Simulation summary

According to HSE06 hybrid DFT, PdNiGe (P4/nmm) (+1.5% biaxial strain in the (110) plane) has a volume of 13.6 Å³/atom.

According to r2SCAN meta-GGA, ordered Sn0.25Si0.75 (P2/m, no. 10) has a calculated band gap of 0.00 eV.